According to DFT-LDA, monoclinic HfNbSi₂O₇ (space group C2) (remark: doubtful: it includes the strain energy of another functional's geometry) has a formation energy of -2.99 eV/atom.